First-principles data

C40 chromium disilicide; PBEsol; length of lattice vector a: 4.367 Å; unit-cell parameter c: 6.315 Å [measured: a = 4.431 Å (C40 type, 298 K)]
2H-zinc sulfide; PBEsol; length of lattice vector a: 3.784 Å; unit-cell parameter c: 6.211 Å; theoretical density: 4.203 g/cm^3; average nearest-neighbor distance: 2.320 Å; shortest interatomic distance: 2.320 Å [measured: a = 3.82, c = 6.26 Å (hexagonal), density = 4.09 g/cm³ (wurtzite 2H, X-ray density)]
cubic cadmium telluride [F4̄3m, cubic]; PBEsol; length of lattice vector a: 6.470 Å; theoretical density: 5.887 g/cm^3; average nearest-neighbor distance: 2.801 Å; shortest interatomic distance: 2.801 Å [measured: a = 6.48 Å (zincblende, 300 K), density = 5.86 g/cm³ (cubic)]
TiHfSrBaO₆ [F4̄3m, cubic]; PBE; length of lattice vector a: 8.153 Å
SnInAu, (110)-oriented slab, ~9 Å thick; PBE; length of lattice vector a: 4.760 Å; b-axis length: 12.61 Å; average nearest-neighbor distance: 2.858 Å; distance between the outermost atomic planes: 7.541 Å
Ga2TeSe [P-6m2]; PBE+D3(BJ); length of lattice vector a: 3.935 Å; unit-cell parameter c: 16.21 Å; theoretical density: 5.288 g/cm^3; average nearest-neighbor distance: 2.516 Å; mean separation ⟨d⟩ between tellurium and its 3 closest neighbors: 2.641 Å
GeSc₂Se₂Te₂ [R3m, rhombohedral], P substituting for Se (3-fold site), substituted fraction x = 1/8; rVV10; length of lattice vector a: 4.002 Å; unit-cell parameter c: 40.80 Å; average nearest-neighbor distance at the 3-coordinate dopant site: 2.510 Å; volumetric strain based on volume per atom: -1.026 %
SnGe₅ [Imm2, orthorhombic], +1.6% biaxial strain in the (100) plane ({110} of the parent cubic lattice); PBEsol; length of lattice vector a: 4.083 Å; b-axis length: 12.55 Å; unit-cell parameter c: 5.927 Å
CuAu-type copper indium diselenide; r2SCAN; length of lattice vector a: 4.124 Å; unit-cell parameter c: 5.783 Å
VNbO₅ [P1, triclinic], Ta substituting for Nb, substituted fraction x = 1/4; PBE; length of lattice vector a: 3.735 Å; b-axis length: 4.061 Å; unit-cell parameter c: 6.477 Å; average nearest-neighbor distance at the 4-coordinate dopant site: 1.923 Å; volumetric strain based on volume per atom: -0.465 %
CSi₃ [P3m1, trigonal]; PBEsol; length of lattice vector a: 3.373 Å; unit-cell parameter c: 5.905 Å; theoretical density: 2.747 g/cm^3; average nearest-neighbor distance: 2.023 Å; shortest interatomic distance: 1.916 Å
GaInSeTe [R3m, rhombohedral]; PBE+D3(BJ); length of lattice vector a: 4.045 Å; unit-cell parameter c: 24.96 Å; theoretical density: 5.510 g/cm^3; average nearest-neighbor distance: 2.635 Å; mean interlayer d-spacing: 8.319 Å